First-principles data

Q: What does DFT (PBEsol) give for Zr2CN (R-3m)?
A: The ρ is 7.032 g/cm3, the average nearest-neighbor distance is 2.289 Å, the a is 3.268 Å, the cell parameter along the c axis is 31.94 Å and the ⟨d⟩ from the Zr site to its 6 NNs is 2.309 Å.

Task: estimate the WC result for matlockite-type PbFI (remark: doubtful: it relaxed to a cell whose proportions differ from the given one's by over 8%).
Answer: electron effective mass 0.35 m_0